DFT results

According to r2SCAN, polar orthorhombic (Pca21) Hf0.5Zr0.5O2 with Ca on 3.12% of the cation sites and compensating vacancies on 1.56% of the O sites (in-plane cell vectors of the polar phase's (111) plane scaled by -3% biaxial strain, own orientation of lowest energy, one special quasi-random Zr16Hf15CaO63 cell) (remark: not checked against measurements) has a calculated electronic band gap (counting any defect levels) of 4.11 eV. At the r2SCAN level, monoclinic ZrO2 (P21/c) (εxx = εyy = +3% referred to the polar phase's (101) plane, this phase's own lowest-energy orientation) (remark: not checked against measurements) shows a calculated electronic band gap of 4.52 eV. At the r2SCAN level, P42/nmc HfO2 with 50 cation% Zr layered plane by plane into adjacent cation planes normal to the polar phase's b-axis (supercell of Hf16Zr16O64, σij = 0 for all components) shows a calculated electronic band gap (counting any defect levels) of 4.83 eV. According to r2SCAN+rVV10, the 180° domain wall on (31-40) in wurtzite ZnSe (an IDB* with a kink every 3½ cells, whose step moves those kinks) (remark: not checked against measurements; small changes of the gap are unreliable) has a calculated electronic band gap (of a single domain, on the supercell's k-mesh) of 1.94 eV, a calculated electronic band gap (with the walls, on the supercell's k-mesh) of 1.97 eV, a valence-band offset relative to a single domain of -0.01 eV and a ΔE_CBM (vs. single domain) of 0.03 eV. At the r2SCAN+rVV10 level, anatase TiO2 with 2 Dy for Ti and 1 O vacancy in 12 formula units (lowest arrangement found, stress-free, space group P1) (remark: not checked against measurements; the anatase cell is partly reconstructed; 4f levels left out) shows a calculated electronic band gap of 3.00 eV. At the DD-PBE0 on r2SCAN+rVV10 geometries level, a rutile (100) TiO2/ZrO2 SL (3/3 cation-layer period, stress-free, P2 symmetry) (remark: not checked against measurements) shows a calculated electronic band gap of 3.80 eV. At the HSE06 on r2SCAN+rVV10 geometries level, polar orthorhombic (Pca21) Hf0.5Zr0.5O2 with Al on 6.25% of the cation sites and compensating vacancies on 1.56% of the O sites ((001) film at 0% biaxial strain, one quasi-random Hf15Zr15Al2O63 cell, uniform polarization reversal with oxygen crossing the cation planes, through Pbcm) shows a calculated electronic band gap (at the transition state) of 4.90 eV. At the r2SCAN level, aluminum and tantalum co-doped HfO2, antipolar orthorhombic phase (Pbca), at 6.25% and 6.25% of cation sites, respectively (zero stress, one Hf28Al2Ta2O64 special quasirandom structure (SQS)) (remark: not checked against measurements) shows a calculated electronic band gap (counting any defect levels) of 4.18 eV. At the r2SCAN+rVV10 level, HfO2 + 18.8 at.% Al (cation basis), orthorhombic Pbca, antipolar, with 4.69% of O sites empty to balance the dopant charge (zero stress, one Hf26Al6O61 special quasirandom structure (SQS)) (remark: not checked against measurements) shows a calculated electronic band gap (counting any defect levels) of 4.55 eV. According to HSE06 on r2SCAN+rVV10 geometries, cubic (zinc blende) Al0.75Sc0.25N with 18.8 cation% substitutional Ca and compensating N vacancies (6.25% of N sites) (zero stress, one Al27Sc12Ca9N45 special quasirandom structure (SQS)) (remark: this method missed its lab check) has a calculated electronic band gap (counting any defect levels) of 1.97 eV. At the r2SCAN level, ZrO2 + 3.12 at.% Ba (cation basis), orthorhombic Pbca, antipolar, with 1.56% of O sites empty to balance the dopant charge (in-plane cell vectors of the polar phase's (001) plane scaled by -3% biaxial strain, own orientation of lowest energy, one special quasi-random Zr31BaO63 cell) (remark: not checked against measurements) shows a calculated electronic band gap (counting any defect levels) of 4.25 eV. At the LDA level, (Zn, Zr)-codoped w-GaN with Zn on 8.33% and Zr on 8.33% of cation sites (zero stress, one Ga40Zn4Zr4N48 special quasirandom structure (SQS)) (remark: the same calculation in HSE06 missed its lab check) shows a calculated electronic band gap (counting any defect levels) of 1.80 eV. According to LDA, rutile TiO2 with 4 Sc for Ti and 4 Sb for Ti in 8 formula units (lowest arrangement found, stress-free, space group Cmmm) (remark: not checked against measurements) has a calculated electronic band gap of 1.71 eV. According to HSE06 on r2SCAN+rVV10 geometries, the polar Pca2₁ phase of HfO2 with 12.5 cat.% Ta and N on 6.25% of anion sites (zero stress, single Hf28Ta4O60N4 SQS, homogeneous polarization switching via Pbcm, O ions crossing the cation planes) has a calculated electronic band gap (at the transition state) of 4.45 eV. According to HSE06 on r2SCAN+rVV10 geometries, layered hexagonal (held flat) GaN with compensating vacancies on 2.08% of the cation sites and compensating vacancies on 2.08% of the N sites (supercell of Ga47N47, σij = 0 for all components) (remark: this method missed its lab check) has a calculated electronic band gap (counting any defect levels) of 1.81 eV. According to LDA, Gd-doped tetragonal (P42/nmc) Hf0.5Zr0.5O2 with Gd on 6.25% of cation sites and compensating vacancies on 1.56% of O sites (in-plane cell vectors of the polar phase's (001) plane scaled by -3% biaxial strain, own orientation of lowest energy, one special quasi-random Hf15Zr15Gd2O63 cell) (remark: not checked against measurements; 4f levels left out) has a calculated electronic band gap (counting any defect levels) of 3.96 eV. According to HSE06 on r2SCAN+rVV10 geometries, perovskite SrTiO3 with 4 Ba for Sr in 8 formula units (one quasi-random cell, (001) film clamped to the lattice of SrVO3, space group P42mc) (remark: not checked against measurements; for one orientation of the dopants) has a calculated electronic band gap of 3.51 eV. At the DD-PBE0 on r2SCAN+rVV10 geometries level, an anatase TiO2 supercell of 12 formula units with 1 Ti replaced by Ba and 1 O vacancy (relaxed to zero stress, lowest-energy configuration sampled, SG P1) (remark: not checked against measurements; the anatase cell is partly reconstructed) shows a calculated electronic band gap of 4.18 eV. According to PBEsol, monoclinic ZrO2, space group P21/c, doped with lanthanum (12.5% of cation sites) and containing 3.12% compensating oxygen vacancies (in-plane cell vectors of the polar phase's (001) plane scaled by -2% biaxial strain, own orientation of lowest energy, one special quasi-random Zr28La4O62 cell) (remark: not checked against measurements) has a calculated electronic band gap (counting any defect levels) of 3.61 eV. At the HSE06 level, polar orthorhombic (Pca21) HfO2 with La on 6.25% of the cation sites and F on 3.12% of the anion sites (stress-free, one quasi-random Hf30La2O62F2 cell) (remark: not checked against measurements) shows a calculated electronic band gap (counting any defect levels) of 6.06 eV. At the LDA level, the antipolar Pbca phase of HfO2 (εxx = εyy = +3% referred to the polar phase's (001) plane, this phase's own lowest-energy orientation) (remark: not checked against measurements) shows a calculated electronic band gap of 4.06 eV. At the HSE06 on r2SCAN+rVV10 geometries level, a rutile TiO2 supercell (8 formula units) with 1 Be and 1 W substituting for Ti atoms (relaxed to zero stress, lowest-energy configuration sampled, SG P1) (remark: not checked against measurements; the rutile cell is partly reconstructed) shows a calculated electronic band gap of 3.78 eV. According to LDA, monoclinic (P21/c) Hf0.5Zr0.5O2 with Y on 12.5% and Ti on 6.25% of cation sites and compensating vacancies on 3.12% of O sites (zero stress, one Hf13Zr13Y4Ti2O62 special quasirandom structure (SQS)) (remark: not checked against measurements) has a calculated electronic band gap (counting any defect levels) of 2.98 eV. According to DD-PBE0 on r2SCAN+rVV10 geometries, rutile TiO2 with 4 Ga for Ti and 4 Sb for Ti in 8 formula units (lowest arrangement found, stress-free, space group P-421m) (remark: not checked against measurements) has a calculated electronic band gap of 3.46 eV.